Simulation summary

We ran r²SCAN on rhombohedral Pb₃SnSe₃Te in R3m (-3% biaxial strain in the (0001) plane) (remark: doubtful: the cell's symmetry or starting geometry may have kept it from a lower structure) and found that its energy relative to the unstrained structure is 13.23 meV per atom and its average in-plane stress (σxx + σyy)/2 (tensile > 0) is -2.333 GPa.
We ran mBJ on tetragonal RbLiWO₄ in I4̄ (-2.4% uniaxial strain along [001]) and found that its calculated energy band gap is 6.5 eV.
When hexagonal Hf₂TiS₃ in P6̄2c is calculated with r²SCAN, the E_f is -1.7 eV per atom.
We ran GFN1-xTB (tight binding) on tetragonal PbGe₇ in P4̄m2 and found that its compression modulus is 64 GPa.
We ran PET-OMat-S (machine-learned potential) on tetragonal cadmium diarsenide in I4₁22 (-2.25% uniaxial strain along [110], other dimensions held) and found that its wavenumber of the lowest-lying optical phonon at the Brillouin zone centre (negative if imaginary) is 44.97 cm-1.
We ran HSE on Au4Pb4BiSb3 in P-43m and found that its E_f is 0.0 eV per atom.
We ran r²SCAN on tetragonal SnSi₆C in P4̄2m (-2.4% biaxial strain in the (001) plane) and found that its unit-cell edge length a is 5.213 angstrom, its c is 5.337 angstrom, its crystallographic density Dx is 3.426 g/cm^3, its mean nearest-neighbour distance is 2.146 angstrom, its shortest Sn–X distance (X in the first shell) is 2.464 angstrom and its maximum first-shell Sn–neighbour separation r_max is 2.464 angstrom.
When trigonal V₃Mo₃Al₂C₄ in P3m1 is calculated with HSE, the DOS within ~0.4 eV of EF is 0.464 states/eV per atom.
When tetragonal In₂AlAs₂Sb in I4̄m2 is calculated with HSE, the calculated min. direct gap is 0.755 eV.
When trigonal LaCdSi₂ in P3̄m1 is calculated with PET-MAD-S 1.6 (machine-learned potential), the E_f is -0.4 eV per atom.
We ran HSE06+D3(BJ) on cubic tin disulfide in Fd3̄m (remark: doubtful: it includes the strain energy of another functional's geometry) and found that its E − E_1T is 2.73 meV per atom.
We ran r2SCAN+SOC on YScAu2Ga2 in P-3m1 (on the lattice of YScCu2Ga2) and found that its DOS within ~0.2 eV of EF is 0.313 states/eV per atom.
We ran GGA-PBEsol on monoclinic ScInAl₂N₄ in C2/m (+0.8% biaxial strain in the (100) plane) and found that its energy relative to the unstrained structure is 1.976 meV per atom and its average in-plane stress (σxx + σyy)/2 (tensile > 0) is 4.101 GPa.
We ran HSE on hexagonal PtIr₂Cu₃ in P6̄m2 and found that its DOS within ~0.2 eV of EF is 0.592 states/eV per atom, its polycrystalline shear modulus in the Voigt-Reuss-Hill approximation is 84.97 GPa, its E_Hill is 227.2 GPa, its elastic tensor component C11 is 434.7 GPa, its elastic tensor component C12 is 197.7 GPa and its elastic tensor component C13 is 129.2 GPa.
When orthorhombic strontium gallate in Pnma is calculated with GGA-PBEsol, the E_f is -2.2 eV per atom.
We ran HSE12+SOC on InGa3PSb3 in P3m1 (+1% uniaxial strain along [0001]) and found that its cell volume per atom is 28 A^3/atom.